First-principles data

Compound; Symmetry; Case; Functional; Remark; Result
CaAuZn3; -; slab cut parallel to the (100) plane, about 8 Å thick, with Pt for the outermost Au; PBEsol; doubtful; density of electronic states g(E) within roughly 0.2 eV on either side of the Fermi level 0.344 states/eV per atom
(001)-oriented tetragonal WPd4 surface; I4/m; 9.6 Å film; HISS+SOC; -; density of electronic states g(E) within roughly 0.2 eV on either side of the Fermi level 0.524 states/eV per atom
(110)-oriented tetragonal Fe2Co3Pt5 surface; P4/mmm; 3.8 Å film; PBEsol; -; "density of electronic states g(E) within roughly 0.2 eV on either side of the Fermi level 1.161 states/eV per atom; spin polarization ratio near the Fermi energy -64.56 %; maximum local spin moment 3.162 μ_B"
(110)-oriented cubic MgYAuCu surface; F-43m; 9.5 Å film; r2SCAN; -; density of electronic states g(E) within roughly 0.2 eV on either side of the Fermi level 0.719 states/eV per atom
TiNb3C3; R3m; (11-20) surface, 7.7 Å film; TM; -; density of electronic states g(E) within roughly 0.2 eV on either side of the Fermi level 0.677 states/eV per atom
tetragonal VWRu; P4/nmm; -; LDA+SOC; -; density of electronic states g(E) within roughly 0.2 eV on either side of the Fermi level 0.753 states/eV per atom
(100)-oriented tetragonal HfCoSi surface; P4/nmm; 11.1 Å film; BEEF-vdW; -; density of electronic states g(E) within roughly 0.2 eV on either side of the Fermi level 0.725 states/eV per atom
(110)-oriented orthorhombic Nb2CN surface; Cmc2_1; 8.2 Å film; HSE06; -; density of electronic states g(E) within roughly 0.2 eV on either side of the Fermi level 0.280 states/eV per atom
(110)-oriented tetragonal MgAu2Bi surface; P4/mmm; 7.3 Å film; HSE06; -; density of electronic states g(E) within roughly 0.2 eV on either side of the Fermi level 0.348 states/eV per atom
cubic TiPdZnAl; F-43m; -; HSE06; -; "density of electronic states g(E) within roughly 0.2 eV on either side of the Fermi level 0.372 states/eV per atom; mean Fermi speed 5.538 10⁵ m/s"
(10-10)-oriented hexagonal Mg3Y3AgZn2 surface; P-62m; 12.9 Å film; LDA; -; density of electronic states g(E) within roughly 0.2 eV on either side of the Fermi level 1.089 states/eV per atom
(110)-oriented tetragonal Sc5ZrIn4 surface; P4/mmm; 4.6 Å film; LDA; -; density of electronic states g(E) within roughly 0.2 eV on either side of the Fermi level 1.381 states/eV per atom
Au4Ag4Sn; I4/mmm; (110) surface, 6.3 Å film; HSE06; doubtful; density of electronic states g(E) within roughly 0.2 eV on either side of the Fermi level 0.334 states/eV per atom
(100)-oriented monoclinic Mg2Pd2In3 surface; C2/m; 9.1 Å film; PBEsol; -; density of electronic states g(E) within roughly 0.2 eV on either side of the Fermi level 0.411 states/eV per atom
(11-20)-oriented rhombohedral SrPdGa2 surface; R-3m; 8.6 Å film; mBEEF; -; density of electronic states g(E) within roughly 0.2 eV on either side of the Fermi level 0.668 states/eV per atom
La2PdZn; P21/m; (110) surface, 10.6 Å film; MS-PBEl; -; density of electronic states g(E) within roughly 0.2 eV on either side of the Fermi level 1.047 states/eV per atom
TiMo2RuN4; P-3m1; (11-20) surface, 5.7 Å film; HSE06; -; density of electronic states g(E) within roughly 0.2 eV on either side of the Fermi level 0.356 states/eV per atom
(110)-oriented tetragonal Fe5Pt2Pd2Ni surface; P4mm; 5.6 Å film; PBEsol; -; "density of electronic states g(E) within roughly 0.2 eV on either side of the Fermi level 0.936 states/eV per atom; maximum local spin moment 3.174 μ_B"
Au2InSn; -; slab cut parallel to the (100) plane, about 8 Å thick ({11-20} on the underlying hexagonal axes), with Sb for the outermost In; r2SCAN; -; density of electronic states g(E) within roughly 0.2 eV on either side of the Fermi level 0.413 states/eV per atom
(101)-oriented tetragonal NiGe4 surface; P4/nbm; 7.6 Å film; LDA; doubtful; density of electronic states g(E) within roughly 0.2 eV on either side of the Fermi level 0.309 states/eV per atom
Y2ZrN3; P-3m1; (10-10) surface, 5.8 Å film; r²SCAN+SOC; -; density of electronic states g(E) within roughly 0.2 eV on either side of the Fermi level 0.319 states/eV per atom
tetragonal Ta2WMo; P4mm; -; PBEsol; -; "density of electronic states g(E) within roughly 0.2 eV on either side of the Fermi level 0.588 states/eV per atom; mean Fermi speed 7.333 10⁵ m/s"
CV2; Pbcn; (110) surface, 7.1 Å film; LDA; -; density of electronic states g(E) within roughly 0.2 eV on either side of the Fermi level 0.941 states/eV per atom
HfInSe2; R3m; (11-20) surface, 5.4 Å film; MS0; -; density of electronic states g(E) within roughly 0.2 eV on either side of the Fermi level 0.365 states/eV per atom